{"compound": "trigonal Fe3Sc2GaO9", "space_group": "P-3c1", "method": "r²SCAN+U", "formation energy from the elements [eV per atom]": -2.46}
{"compound": "orthorhombic MoMn5C2", "space_group": "Cmmm", "system": "(100) surface", "method": "r²SCAN", "electron work function [eV]": 4.56}
{"compound": "monoclinic Cs2AuBi", "space_group": "P21/m", "system": "(010) surface", "method": "r²SCAN", "ionization potential [eV]": 1.52}
{"compound": "Ti4FeNi3Pb3Bi", "space_group": "R3m", "method": "r²SCAN", "shear modulus G [GPa]": 59, "Young's modulus E [GPa]": 152}
{"compound": "monoclinic ScAlTiO5", "space_group": "P21/c", "method": "r²SCAN", "formation energy from the elements [eV per atom]": -3.43}
{"compound": "triclinic CaNiN2", "space_group": "P1", "method": "the learned potential PET-OMATPES, at its own relaxed structure and not DFT's", "volume after relaxation with a machine learning potential [A^3/atom]": 16.60, "E_f (MLIP energies, MLIP-relaxed geometries) [eV per atom]": -0.415, "machine-learned force field energy above the hull of competing phases at MLFF-optimised geometries [meV per atom]": 140}
{"compound": "tetragonal MgZn3Se4", "space_group": "I-42m", "method": "HSE06", "calculated electronic band gap [eV]": 2.68}
{"compound": "Mn5B3", "space_group": "I4/mcm", "system": "u: 5.4, j: 0.7, double counting: fixed, bands: r2scan, kelvin: 600", "method": "r²SCAN+DMFT at 600 K with U = 5.4 eV, J = 0.7 eV and a fixed double counting", "percentage of magnetic-ion-derived states at the poorer edge of the DMFT gap Eg, reported as 0 if Eg is zero or set by a wide band [%]": 0.00}
{"compound": "monoclinic Mn2GeWO6", "space_group": "P21/c", "method": "HSE06", "magnetic moment per atom [μ_B/atom]": 0.80}
{"compound": "orthorhombic MgBe4O5", "space_group": "Cmc21", "method": "r²SCAN+U", "V/N [A^3/atom]": 7.5}
{"compound": "GaCrGeS5", "space_group": "Cmc21", "method": "r²SCAN+rVV10", "calculated electronic band gap [eV]": 1.72}
{"compound": "W3CrPt8", "space_group": "Pmmm", "method": "r²SCAN", "largest local moment [μB]": 3.04, "net magnetization [T]": 0.00, "absolute DOS spin polarization at EF [%]": 0.00, "FM stabilisation energy against the most favourable competing order [meV per magnetic atom]": -144}
{"compound": "cubic Ti2V11Al3", "space_group": "Pm-3m", "method": "r²SCAN", "shear modulus G [GPa]": 82, "Young's modulus E [GPa]": 205}
{"compound": "orthorhombic V2Mn3Ge", "space_group": "Immm", "method": "r²SCAN", "shear modulus G [GPa]": 74, "Young's modulus E [GPa]": 181}
{"compound": "orthorhombic Al2NbO5", "space_group": "Pnnm", "method": "r²SCAN", "V/N [A^3/atom]": 10.8}
{"compound": "orthorhombic MgZnO2", "space_group": "Pmc21", "method": "AFQMC on cohesion (with the RPA's size correction)", "AFQMC cohesive energy [eV per atom]": 4.44, "correlation fraction of the cohesive energy (E_coh^corr/E_coh) [%]": 34}
{"compound": "Au7Sn2C", "space_group": "P-1", "method": "r²SCAN", "V/N [A^3/atom]": 19.5}
{"compound": "triclinic AgHf2O3(BO3)", "space_group": "P-1", "method": "HSE06", "calculated electronic band gap [eV]": 3.91}
{"compound": "SmGdCrNiSi4", "space_group": "Pmmn", "system": "(010) surface", "method": "r²SCAN", "electron work function [eV]": 4.00}
{"compound": "hexagonal Mo3Ge2", "space_group": "P63/mmc", "method": "r²SCAN", "calculated electronic band gap [eV]": 0.00}
{"compound": "trigonal LiYZrON2", "space_group": "P3m1", "method": "HSE06", "calculated minimum direct band gap [eV]": 3.66, "calculated band gap including spin-orbit coupling [eV]": 2.99}
{"compound": "trigonal NiCoMnMo4B7N7S8Cl6", "space_group": "P3", "method": "r²SCAN+rVV10", "theoretical density [g/cm^3]": 3.51, "decomposition energy (negative if stable) [meV per atom]": 37, "cohesion energy [eV per atom]": 5.41}
{"compound": "tetragonal Cr5Ge", "space_group": "P4/nmm", "method": "r²SCAN", "theoretical density [g/cm^3]": 7.04, "decomposition energy (negative if stable) [meV per atom]": 22, "cohesion energy [eV per atom]": 3.54, "DOS at the Fermi level [per eV per atom]": 0.39}
{"compound": "rhombohedral Ca3NiSi6", "space_group": "R-3m", "method": "r²SCAN", "formation energy from the elements [eV per atom]": -0.45}
{"compound": "monoclinic Ca2MnRuO6", "space_group": "P21/c", "method": "r²SCAN", "formation energy from the elements [eV per atom]": -2.35}
{"compound": "orthorhombic Sr2Cu3O5", "space_group": "Immm", "method": "DFT (HSE06)", "bandgap of the HSE06 calculation used as input to G0W0 [eV]": 2.43}
{"compound": "Bi2InTe3", "space_group": "P-3m1", "method": "r²SCAN+rVV10", "V/N [A^3/atom]": 33.3}
{"compound": "orthorhombic AsF3 (arsenic trifluoride)", "space_group": "Ama2", "method": "r²SCAN+rVV10", "formation energy from the elements [eV per atom]": -2.29}
{"compound": "monoclinic AlBO3 (aluminum orthoborate)", "space_group": "C2/c", "method": "HSE06", "calculated electronic band gap [eV]": 8.33}
{"compound": "hexagonal Mg7Ga4", "space_group": "P-6m2", "method": "r²SCAN", "shear modulus G [GPa]": 32, "Young's modulus E [GPa]": 79}
{"compound": "CuSn3As5", "space_group": "C2/c", "method": "r²SCAN+rVV10", "formation energy from the elements [eV per atom]": -0.03}
{"compound": "monoclinic Ba2NiPdO5", "space_group": "P2/m", "method": "r²SCAN+U", "remark": "the magnetic order is undecided", "magnetic moment per atom [μ_B/atom]": 0.04}